Within ωB97X-D3(BJ), the bimolecular gas-phase abstraction step OH + Ga(CH3)3 → H2O + Ga(CH2)(CH3)2 is found to have a Ga Hirshfeld charge (first product) of 0.49 e, a length of the new oxygen–hydrogen bond in the second reaction product of 0.96 Å, a Mayer bond order of the new O-H bond in the second product of 1.00 and an O Hirshfeld charge (product 2) of -0.33 e.